Relaxed structures from a DFT study of an N vacancy near the interface of SiO2 on the polar faces of Al0.25Ga0.75N

They can include metastable forms and reference structures, such as a clean host or a free molecule. Learned potentials proposed many of the starting structures, and made any amorphous part.

A periodic cell (Al20Ga59H6N74O73Si33, charge +1), relaxed in r2SCAN:
265
Lattice="11.4786 0 0 -0.4415 11.4701 0 0.8757 -0.6175 24.9292" pbc="T T T"
N 8.5 7.164 0.491
N 2.305 8.828 0.455
N 4.631 11.053 0.594
N 9.411 4.145 0.694
N 3.3 5.705 0.736
N 0.166 6.435 0.713
N 5.426 7.922 0.694
N 6.246 4.881 0.759
N 1.89 0.405 0.876
N 10.384 1.122 0.941
N 7.232 1.894 0.881
N 1.044 3.383 0.866
N 10.764 9.554 0.854
N 7.792 10.314 0.851
N 4.142 2.686 0.966
Ga 10.298 7.702 1.23
Ga 4.1 9.29 1.214
Ga 6.8 0.072 1.349
Ga 3.753 0.838 1.308
Ga 11.162 4.689 1.341
Ga 8.038 5.396 1.252
Ga 1.926 7.023 1.268
Ga 7.227 8.504 1.304
Al 1.061 10.057 1.285
Ga 9.023 2.381 1.408
Ga 2.796 3.963 1.439
Al 5.027 6.165 1.38
Al 9.493 10.845 1.439
Al 0.604 1.643 1.467
Ga 5.917 3.16 1.511
N 8.046 5.444 3.248
N 10.285 7.717 3.217
N 4.116 9.223 3.231
N 1.113 9.983 3.214
N 6.784 0.082 3.311
N 3.738 0.849 3.298
N 0.643 1.634 3.339
N 11.182 4.684 3.293
N 5.017 6.215 3.285
N 1.982 7.008 3.264
N 7.17 8.479 3.261
N 9.455 10.789 3.318
N 8.988 2.399 3.358
N 5.915 3.199 3.433
N 2.823 3.986 3.384
Ga 1.969 0.322 3.887
Ga 10.336 1.116 3.93
Ga 1.039 3.431 3.949
Ga 9.402 4.207 3.923
Al 6.331 4.976 3.918
Al 3.274 5.746 3.908
Ga 0.173 6.478 3.871
Ga 8.526 7.219 3.89
Al 5.436 7.985 3.863
Al 2.393 8.755 3.881
Ga 10.792 9.496 3.861
Ga 7.672 10.267 3.913
Ga 4.583 11.015 3.914
Ga 7.225 1.866 3.965
Ga 4.132 2.638 3.958
N 6.339 4.979 5.82
N 3.246 5.757 5.816
N 5.426 8.028 5.783
N 2.415 8.737 5.815
N 10.789 9.513 5.817
N 1.97 0.339 5.863
N 10.339 1.11 5.874
N 7.21 1.838 5.908
N 4.129 2.634 5.935
N 1.006 3.442 5.887
N 9.455 4.215 5.877
N 0.196 6.451 5.854
N 8.537 7.249 5.851
N 7.636 10.31 5.88
N 4.612 11.007 5.903
Ga 2.786 3.967 6.444
Al 1.935 6.983 6.417
Al 4.149 9.247 6.448
Ga 9.445 10.778 6.447
Al 6.784 0.089 6.479
Ga 3.728 0.823 6.528
Ga 0.633 1.624 6.47
Ga 9.001 2.399 6.451
Ga 5.931 3.193 6.471
Al 11.194 4.7 6.453
Ga 8.097 5.468 6.513
Ga 5.024 6.251 6.499
Ga 10.317 7.743 6.458
Ga 7.189 8.507 6.494
Ga 1.067 10.02 6.454
N 11.2 4.669 8.342
N 1.936 6.965 8.321
N 6.754 0.121 8.382
N 0.686 1.579 8.423
N 8.996 2.387 8.375
N 5.905 3.248 8.434
N 2.813 3.936 8.387
N 10.291 7.773 8.412
N 4.178 9.235 8.368
N 1.075 10.082 8.429
N 9.45 10.769 8.389
N 8.056 5.453 8.47
N 5.071 6.255 8.503
N 7.143 8.486 8.464
Al 4.175 2.824 8.942
Ga 2.387 8.749 8.936
Ga 10.314 1.1 8.979
Ga 7.232 1.913 9.027
Ga 1.038 3.4 9.048
Ga 9.432 4.171 9.02
Ga 3.28 5.718 9.037
Ga 0.129 6.466 8.952
Ga 7.668 10.281 9.005
Ga 4.546 11.053 8.996
Al 1.88 0.32 9.096
Al 6.35 4.979 9.138
Ga 8.53 7.248 9.108
Ga 10.773 9.529 9.096
Al 5.438 8.017 9.158
N 4.097 2.706 10.743
N 10.315 1.12 10.879
N 9.444 4.105 10.928
N 0.163 6.491 10.876
N 2.369 8.681 10.87
N 7.708 10.292 10.919
N 2.014 0.393 11.001
N 7.268 1.918 10.975
N 1.002 3.311 10.989
N 3.21 5.719 11.021
N 8.547 7.247 11.049
N 4.531 11.034 10.985
N 6.322 4.932 11.095
N 5.351 8.085 11.147
N 10.844 9.586 11.094
Al 1.881 6.949 11.223
Ga 6.809 0.111 11.505
Ga 3.83 1.008 11.545
Ga 11.202 4.677 11.531
Al 0.555 1.546 11.573
Al 9.036 2.373 11.56
Ga 5.838 3.083 11.577
Ga 2.753 3.893 11.648
Ga 1.195 10.044 11.626
Ga 9.443 10.836 11.563
Ga 8.174 5.41 11.664
Ga 7.229 8.541 11.692
Al 3.953 9.339 11.653
Ga 4.984 6.218 11.809
Ga 10.339 7.741 11.759
O 5.039 1.96 13.007
O 2.657 9.795 13.104
O 11.723 0.925 13.177
O 9.329 2.128 13.247
H 2.863 3.74 13.157
O 6.926 -0.081 13.275
O 11.407 5.137 13.267
H 10.549 7.858 13.272
O 8.711 5.25 13.371
O 7.528 8.909 13.458
O 4.988 6.02 13.626
O 9.08 11.035 13.724
Si 10.305 1.072 13.965
Si 7.491 10.405 14.041
Si 10.096 5.231 14.193
O 3.25 7.692 14.537
Si 5.186 2.265 14.632
O 6.376 3.395 14.729
Si 2.993 9.276 14.674
Si 4.118 6.361 14.944
O 4.4 10.016 14.892
O 3.716 2.723 15.123
O 10.15 3.984 15.211
O 2.975 5.232 15.223
O 10.104 6.544 15.173
O 5.582 1.001 15.538
O 10.631 1.444 15.497
O 6.911 10.483 15.558
O 1.144 3.231 15.676
Si 2.675 3.751 15.817
O 1.895 9.531 15.825
O 7.744 5.592 15.857
Si 5.358 10.905 15.851
Si 11.06 2.946 16.016
Si 7.107 4.079 16.03
O 5.006 6.614 16.314
Si 8.941 6.665 16.275
O 8.637 8.265 16.502
O 10.926 9.648 16.64
O 8.111 3.014 16.717
O 5.888 4.29 17.082
Si 0.968 9.381 17.172
Si 9.475 9.386 17.342
O 4.856 10.559 17.336
O 2.967 3.781 17.381
O 10.6 3.06 17.573
Si 5.562 5.779 17.635
O 8.617 10.741 17.612
O 9.448 6.169 17.731
O 1.071 7.918 17.907
Si 9.038 2.966 18.062
O 1.439 10.521 18.245
O 6.898 6.284 18.456
Si 3.121 4.603 18.745
O 4.37 5.639 18.706
O 9.873 8.903 18.841
Si 8.464 0.029 18.942
O 8.849 1.585 18.855
Si 8.403 5.778 18.909
Si 4.917 10.998 18.896
O 1.812 5.525 18.976
O 6.891 -0.099 19.142
O 4.483 0.881 19.11
O 8.541 4.164 19.05
Si 1.368 7.051 19.276
Si 1.685 -0.382 19.771
O 3.398 3.425 19.803
O 4.439 9.713 19.782
O 2.099 1.169 19.971
O 2.589 7.8 20.023
Si 3.584 1.846 20.077
Si 9.946 9.833 20.18
O 11.188 10.857 20.186
O 8.878 6.494 20.274
O 11.555 6.88 20.26
O 8.653 10.782 20.254
Si 3.263 9.094 20.718
O 2.145 10.259 20.825
Si 10.165 7.116 21.044
O 10.022 8.709 21.32
O 4.344 1.884 21.501
O 5.795 -0.266 22.079
O 3.648 8.648 22.241
Si 5.256 1.151 22.591
O 10.093 6.443 22.551
O 6.151 8.627 23.168
O 5.353 4.164 23.25
O 11.486 4.269 23.291
O 1.556 7.306 23.252
O 6.458 1.92 23.374
O 10.205 1.902 23.396
O 8.788 4.095 23.397
O 2.758 4.687 23.358
O 7.4 6.24 23.403
O 1.561 0.875 23.51
Ga 6.029 10.368 23.518
O 8.215 -0.571 23.577
O 4.684 6.594 23.55
O 8.738 8.316 23.58
Si 2.706 8.371 23.55
O 10.353 10.335 23.63
O 4.145 0.644 23.743
Ga 7.027 3.7 23.73
Ga 1.197 5.564 23.681
Si 8.96 6.728 23.675
O 2.015 9.855 23.684
Si 10.218 3.449 23.802
Si 6.154 7.225 23.842
Ga 11.295 0.58 23.881
Si 4.209 5.06 23.858
Si 2.731 -0.062 24.04
Si 8.877 9.845 24.003
H 8.067 1.252 24.784
H 1.953 2.752 24.769
H 11.586 9.032 24.761
H 5.11 2.114 24.88

A periodic cell (Al20Ga59H6N74O73Si33, charge +2, net moment 1 μB), relaxed in r2SCAN:
265
Lattice="11.4786 0 0 -0.4415 11.4701 0 0.8757 -0.6175 24.9292" pbc="T T T"
N 2.3 8.826 0.449
N 8.493 7.165 0.485
N 4.625 11.055 0.591
N 9.404 4.148 0.689
N 3.293 5.711 0.727
N 0.158 6.439 0.705
N 5.421 7.924 0.685
N 6.24 4.888 0.751
N 10.753 9.554 0.845
N 7.788 10.313 0.846
N 1.884 0.41 0.879
N 10.373 1.124 0.931
N 7.227 1.899 0.872
N 1.035 3.39 0.852
N 4.136 2.691 0.968
Ga 8.032 5.4 1.24
Ga 10.289 7.704 1.217
Ga 4.094 9.288 1.192
Ga 6.8 0.075 1.326
Ga 3.748 0.841 1.289
Ga 11.152 4.696 1.329
Ga 1.917 7.025 1.255
Ga 7.221 8.504 1.291
Al 1.051 10.056 1.258
Al 0.591 1.653 1.445
Ga 9.018 2.385 1.396
Ga 2.785 3.973 1.417
Al 5.02 6.169 1.368
Al 9.487 10.847 1.428
Ga 5.918 3.168 1.493
N 8.041 5.45 3.243
N 10.278 7.72 3.211
N 4.11 9.22 3.22
N 1.103 9.98 3.196
N 6.786 0.087 3.298
N 3.73 0.855 3.312
N 0.627 1.645 3.322
N 11.174 4.689 3.286
N 5.01 6.219 3.279
N 1.974 7.014 3.258
N 7.164 8.483 3.256
N 9.45 10.793 3.312
N 8.979 2.405 3.353
N 5.916 3.207 3.422
N 2.81 3.999 3.369
Ga 1.934 0.319 3.83
Ga 10.783 9.496 3.849
Ga 10.324 1.122 3.918
Ga 4.129 2.672 3.906
Ga 1.028 3.438 3.935
Ga 9.396 4.212 3.913
Al 6.329 4.985 3.906
Al 3.266 5.757 3.895
Ga 0.165 6.483 3.86
Ga 8.52 7.223 3.881
Al 5.432 7.985 3.853
Al 2.384 8.758 3.867
Ga 7.671 10.267 3.901
Ga 4.594 11.001 3.861
Ga 7.22 1.87 3.952
N 1.937 0.339 5.832
N 6.335 4.984 5.813
N 3.24 5.765 5.81
N 0.191 6.456 5.849
N 8.532 7.255 5.847
N 5.421 8.033 5.78
N 2.41 8.748 5.811
N 10.785 9.518 5.812
N 10.331 1.115 5.868
N 7.201 1.841 5.903
N 4.126 2.662 5.914
N 1 3.447 5.88
N 9.449 4.219 5.872
N 7.63 10.314 5.877
N 4.614 11.003 5.888
Ga 3.718 0.837 6.223
Ga 8.995 2.406 6.443
Ga 2.77 3.984 6.434
Al 11.187 4.707 6.446
Al 1.927 6.991 6.407
Al 4.142 9.244 6.44
Ga 1.059 10.02 6.447
Ga 9.442 10.782 6.437
Al 6.785 0.095 6.471
Ga 0.618 1.635 6.462
Ga 5.935 3.202 6.459
Ga 8.095 5.475 6.504
Ga 5.019 6.253 6.49
Ga 10.312 7.747 6.451
Ga 7.186 8.51 6.488
N 11.197 4.674 8.338
N 1.93 6.982 8.314
N 6.76 0.125 8.382
N 0.674 1.59 8.418
N 8.985 2.392 8.371
N 5.91 3.259 8.425
N 2.8 3.958 8.379
N 10.289 7.778 8.409
N 4.178 9.221 8.37
N 1.076 10.091 8.428
N 9.456 10.774 8.386
N 8.057 5.46 8.466
N 5.067 6.249 8.501
N 7.14 8.49 8.466
Ga 10.292 1.109 8.983
Ga 7.229 1.925 9.037
Al 4.189 2.934 8.973
Ga 9.431 4.177 9.017
Ga 3.266 5.745 9.039
Ga 0.127 6.471 8.951
Ga 2.378 8.753 8.953
Ga 7.694 10.272 9.014
Ga 1.029 3.41 9.053
Al 6.36 4.99 9.14
Ga 8.532 7.25 9.109
Ga 10.764 9.523 9.106
Ga 4.686 10.918 9.093
Al 1.764 0.302 9.159
Al 5.445 7.991 9.167
N 4.096 2.705 10.746
N 10.315 1.123 10.882
N 9.441 4.107 10.925
N 0.158 6.496 10.874
N 2.366 8.681 10.883
N 7.711 10.296 10.926
N 2.009 0.395 11.026
N 7.265 1.922 10.981
N 0.998 3.315 10.993
N 3.203 5.722 11.021
N 8.544 7.251 11.049
N 4.54 11.022 11.021
N 6.32 4.932 11.095
N 10.844 9.592 11.101
Al 1.872 6.95 11.247
N 5.349 8.082 11.151
Ga 6.831 0.122 11.538
Ga 11.194 4.685 11.535
Ga 3.832 1.013 11.559
Al 0.545 1.559 11.599
Al 9.038 2.38 11.568
Ga 5.841 3.087 11.598
Ga 9.446 10.84 11.591
Ga 2.742 3.901 11.658
Ga 8.173 5.414 11.668
Ga 7.228 8.541 11.701
Al 3.945 9.322 11.692
Ga 1.192 10.039 11.666
Ga 4.98 6.214 11.817
Ga 10.335 7.741 11.766
O 5.029 1.949 13.004
O 2.642 9.803 13.113
O 11.713 0.912 13.188
O 9.326 2.118 13.25
H 2.878 3.728 13.161
O 6.932 -0.073 13.299
O 11.412 5.149 13.265
H 10.547 7.865 13.278
O 8.719 5.245 13.366
O 7.519 8.909 13.465
O 4.983 6.007 13.626
O 9.077 11.027 13.732
Si 10.298 1.067 13.984
Si 7.486 10.398 14.063
Si 10.101 5.232 14.199
O 3.249 7.691 14.507
Si 5.177 2.264 14.638
O 6.371 3.39 14.716
Si 2.988 9.272 14.685
Si 4.107 6.358 14.942
O 4.396 10.014 14.88
O 3.707 2.726 15.112
O 10.154 3.977 15.2
O 2.961 5.231 15.212
O 10.103 6.545 15.172
O 5.572 0.998 15.536
O 10.625 1.442 15.51
O 6.898 10.474 15.574
O 1.14 3.226 15.681
Si 2.668 3.753 15.82
O 7.74 5.595 15.841
O 1.896 9.522 15.834
Si 5.343 10.901 15.859
Si 11.056 2.946 16.026
Si 7.1 4.084 16.02
O 4.989 6.621 16.31
Si 8.934 6.667 16.273
O 8.635 8.267 16.495
O 10.925 9.644 16.633
O 8.104 3.02 16.709
O 5.875 4.298 17.063
Si 0.961 9.378 17.181
Si 9.475 9.387 17.339
O 4.82 10.558 17.334
O 2.97 3.786 17.379
O 10.587 3.069 17.577
Si 5.552 5.783 17.63
O 8.621 10.744 17.603
O 9.439 6.166 17.727
O 1.067 7.914 17.909
Si 9.023 2.97 18.061
O 1.429 10.52 18.25
O 6.89 6.288 18.444
Si 3.116 4.605 18.747
O 4.366 5.641 18.705
O 8.834 1.586 18.846
O 9.873 8.905 18.838
Si 8.457 0.028 18.931
Si 8.391 5.78 18.906
Si 4.904 10.998 18.895
O 8.521 4.165 19.048
O 1.806 5.523 18.977
O 6.883 -0.11 19.117
O 4.479 0.885 19.12
Si 1.362 7.049 19.278
Si 1.673 -0.38 19.775
O 3.391 3.427 19.803
O 4.429 9.714 19.782
O 2.089 1.171 19.973
O 2.58 7.799 20.029
Si 3.573 1.848 20.081
Si 9.936 9.836 20.178
O 8.641 10.782 20.247
O 11.177 10.86 20.193
O 8.867 6.495 20.27
O 11.547 6.879 20.259
Si 3.252 9.097 20.715
O 2.134 10.261 20.829
Si 10.155 7.118 21.037
O 10.008 8.71 21.317
O 4.324 1.891 21.511
O 5.792 -0.252 22.068
O 3.642 8.66 22.242
O 10.089 6.443 22.546
Si 5.247 1.159 22.589
O 5.346 4.171 23.24
O 1.548 7.309 23.246
O 6.145 8.631 23.161
O 11.483 4.264 23.288
O 6.445 1.927 23.383
O 10.188 1.901 23.395
O 8.783 4.103 23.394
O 2.749 4.688 23.355
O 7.391 6.238 23.395
O 1.555 0.878 23.515
O 4.674 6.601 23.542
Si 2.699 8.371 23.542
Ga 6.025 10.372 23.497
O 8.209 -0.568 23.581
O 8.727 8.313 23.579
O 10.348 10.332 23.625
O 4.144 0.636 23.748
Ga 7.02 3.71 23.714
Ga 1.187 5.567 23.665
Si 8.952 6.724 23.664
O 2.002 9.852 23.7
Si 10.21 3.45 23.794
Si 4.201 5.066 23.845
Si 6.147 7.226 23.829
Ga 11.284 0.58 23.864
Si 2.724 -0.062 24.037
Si 8.871 9.842 23.995
H 8.065 1.26 24.774
H 1.941 2.764 24.755
H 11.57 9.031 24.752
H 5.112 2.117 24.881

A periodic cell (Al20Ga59H6N74O73Si33, charge +3), relaxed in r2SCAN:
265
Lattice="11.4786 0 0 -0.4415 11.4701 0 0.8757 -0.6175 24.9292" pbc="T T T"
N 2.308 8.822 0.45
N 8.498 7.165 0.484
N 4.631 11.055 0.604
N 9.41 4.149 0.69
N 3.301 5.713 0.725
N 0.164 6.441 0.704
N 5.429 7.923 0.683
N 1.04 3.395 0.847
N 6.247 4.891 0.751
N 10.756 9.553 0.843
N 7.798 10.31 0.847
N 1.894 0.412 0.896
N 10.377 1.122 0.929
N 7.236 1.901 0.869
N 4.142 2.689 0.988
Ga 8.039 5.402 1.234
Ga 1.922 7.024 1.25
Ga 10.294 7.703 1.211
Ga 4.1 9.281 1.181
Al 1.055 10.051 1.242
Ga 6.815 0.076 1.31
Ga 3.756 0.839 1.286
Ga 11.157 4.7 1.323
Ga 7.228 8.503 1.286
Al 0.591 1.66 1.433
Ga 9.026 2.387 1.391
Ga 2.786 3.98 1.407
Al 5.026 6.17 1.364
Al 9.495 10.847 1.426
Ga 5.932 3.171 1.485
N 8.051 5.454 3.243
N 10.284 7.721 3.211
N 4.117 9.212 3.217
N 1.105 9.974 3.188
N 6.804 0.089 3.292
N 0.624 1.656 3.314
N 11.18 4.693 3.286
N 5.017 6.219 3.281
N 1.979 7.018 3.26
N 7.171 8.485 3.257
N 9.461 10.795 3.315
N 3.735 0.858 3.373
N 8.984 2.408 3.353
N 5.932 3.213 3.419
N 2.809 4.012 3.364
Ga 1.904 0.311 3.796
Ga 10.788 9.492 3.845
Ga 4.627 10.977 3.828
Ga 10.325 1.126 3.913
Ga 7.229 1.872 3.947
Ga 4.142 2.715 3.877
Ga 1.031 3.444 3.93
Ga 9.403 4.216 3.908
Al 6.341 4.992 3.901
Al 3.271 5.767 3.89
Ga 0.171 6.485 3.855
Ga 8.528 7.226 3.876
Al 5.442 7.982 3.851
Al 2.39 8.76 3.862
Ga 7.683 10.266 3.897
N 1.925 0.339 5.818
N 6.345 4.988 5.813
N 3.246 5.772 5.811
N 8.54 7.26 5.849
N 5.43 8.034 5.785
N 2.418 8.757 5.814
N 10.795 9.519 5.815
Ga 3.726 0.843 5.944
N 10.337 1.119 5.871
N 7.206 1.841 5.906
N 4.135 2.677 5.913
N 1.007 3.449 5.881
N 9.457 4.221 5.874
N 0.199 6.459 5.851
N 7.639 10.317 5.882
N 4.629 10.997 5.884
Ga 9 2.41 6.437
Ga 5.945 3.205 6.448
Ga 2.773 3.991 6.426
Al 11.194 4.711 6.444
Al 1.932 7 6.403
Ga 10.32 7.748 6.446
Al 4.15 9.246 6.436
Ga 1.068 10.025 6.443
Ga 9.452 10.784 6.43
Al 6.792 0.096 6.465
Ga 0.624 1.639 6.455
Ga 8.106 5.48 6.498
Ga 5.027 6.253 6.481
Ga 7.195 8.512 6.486
N 11.208 4.678 8.341
N 1.932 7.004 8.314
N 6.775 0.13 8.387
N 0.675 1.601 8.42
N 8.983 2.401 8.371
N 5.936 3.275 8.422
N 2.794 3.986 8.378
N 10.297 7.777 8.411
N 4.19 9.207 8.38
N 1.089 10.097 8.435
N 9.478 10.779 8.387
N 8.077 5.47 8.465
N 5.075 6.235 8.504
N 7.148 8.493 8.475
Ga 10.274 1.123 8.988
Ga 7.235 1.934 9.05
Al 4.233 3.106 9.015
Ga 9.444 4.183 9.018
Ga 3.256 5.782 9.041
Ga 0.136 6.473 8.957
Ga 2.382 8.761 8.979
Ga 7.737 10.264 9.024
Ga 1.033 3.418 9.065
Al 6.395 5.004 9.143
Ga 8.545 7.252 9.116
Ga 10.763 9.504 9.116
Al 5.463 7.957 9.176
Ga 4.862 10.766 9.186
Al 1.576 0.26 9.253
N 4.106 2.689 10.734
N 10.334 1.124 10.887
N 9.451 4.108 10.925
N 0.166 6.501 10.879
N 2.375 8.678 10.907
N 7.724 10.301 10.936
N 7.278 1.926 10.992
N 1.005 3.319 11.005
N 3.208 5.721 11.025
N 4.557 11.011 11.043
N 2.014 0.396 11.052
N 6.329 4.929 11.097
N 8.554 7.254 11.056
N 10.858 9.6 11.111
N 5.359 8.08 11.157
Al 1.876 6.946 11.28
Ga 11.198 4.693 11.545
Ga 6.861 0.135 11.572
Ga 3.846 1.011 11.571
Al 0.548 1.576 11.638
Al 9.054 2.386 11.578
Ga 5.855 3.087 11.618
Ga 9.46 10.845 11.621
Ga 2.744 3.905 11.668
Ga 8.185 5.415 11.676
Ga 7.239 8.541 11.715
Al 3.951 9.307 11.73
Ga 1.203 10.031 11.715
Ga 4.989 6.209 11.829
Ga 10.343 7.741 11.78
O 5.025 1.937 12.998
O 2.643 9.82 13.127
O 11.717 0.893 13.206
H 2.919 3.707 13.162
O 6.944 -0.07 13.324
O 9.341 2.108 13.254
O 11.432 5.159 13.27
H 10.56 7.879 13.289
O 8.743 5.239 13.363
O 7.519 8.907 13.476
O 4.99 5.987 13.63
O 9.083 11.019 13.746
Si 10.303 1.059 14.008
Si 7.49 10.391 14.09
Si 10.119 5.232 14.208
O 3.256 7.686 14.464
Si 5.177 2.26 14.643
O 6.378 3.38 14.702
Si 2.996 9.263 14.699
Si 4.106 6.354 14.941
O 4.41 9.997 14.878
O 3.707 2.734 15.102
O 10.168 3.968 15.194
O 2.955 5.232 15.208
O 10.114 6.546 15.175
O 5.562 0.988 15.532
O 10.629 1.438 15.528
O 6.895 10.47 15.594
O 1.145 3.221 15.688
Si 2.671 3.754 15.828
O 7.747 5.599 15.823
O 1.911 9.502 15.848
Si 5.337 10.895 15.871
Si 11.062 2.946 16.041
Si 7.104 4.09 16.008
O 4.981 6.634 16.305
Si 8.938 6.669 16.272
O 8.645 8.271 16.489
O 10.94 9.636 16.632
O 8.105 3.028 16.701
O 5.869 4.31 17.036
Si 0.969 9.368 17.195
Si 9.488 9.386 17.339
O 4.794 10.559 17.337
O 2.982 3.785 17.382
O 10.583 3.077 17.585
Si 5.551 5.79 17.623
O 8.642 10.748 17.596
O 9.438 6.162 17.724
O 1.074 7.905 17.917
Si 9.015 2.973 18.062
O 1.436 10.514 18.259
O 6.891 6.293 18.43
O 4.371 5.642 18.702
O 8.822 1.586 18.839
Si 3.124 4.603 18.753
O 9.882 8.903 18.838
Si 8.463 0.024 18.924
Si 8.388 5.781 18.904
Si 4.905 10.993 18.903
O 8.51 4.167 19.047
O 1.812 5.517 18.984
O 6.891 -0.135 19.097
O 4.496 0.886 19.143
Si 1.366 7.041 19.288
Si 1.677 -0.38 19.782
O 3.404 3.426 19.808
O 4.431 9.708 19.787
O 2.095 1.171 19.974
O 2.58 7.793 20.044
Si 3.577 1.848 20.092
Si 9.94 9.835 20.178
O 8.646 10.783 20.242
O 11.182 10.859 20.199
O 8.864 6.496 20.268
O 11.547 6.872 20.262
Si 3.253 9.096 20.72
O 2.138 10.263 20.839
Si 10.154 7.117 21.034
O 10.007 8.708 21.317
O 4.308 1.894 21.535
O 5.8 -0.24 22.065
O 3.648 8.669 22.25
O 10.092 6.441 22.544
Si 5.249 1.165 22.598
O 5.353 4.175 23.236
O 1.552 7.31 23.249
O 6.148 8.634 23.166
O 11.491 4.26 23.291
O 6.444 1.93 23.4
O 10.191 1.9 23.398
O 8.79 4.107 23.398
O 2.753 4.688 23.357
O 7.394 6.236 23.392
O 1.565 0.879 23.532
O 4.677 6.604 23.541
Si 2.706 8.368 23.543
Ga 6.033 10.375 23.485
O 8.214 -0.567 23.595
O 8.727 8.311 23.581
O 10.355 10.329 23.623
Ga 7.026 3.716 23.707
Ga 1.191 5.568 23.657
Si 8.956 6.721 23.66
O 2.007 9.849 23.724
O 4.16 0.626 23.768
Si 10.216 3.45 23.792
Si 4.207 5.068 23.838
Si 6.153 7.225 23.825
Ga 11.288 0.578 23.857
Si 2.734 -0.063 24.046
Si 8.879 9.839 23.993
H 1.944 2.774 24.749
H 8.075 1.266 24.771
H 11.567 9.03 24.75
H 5.121 2.106 24.899
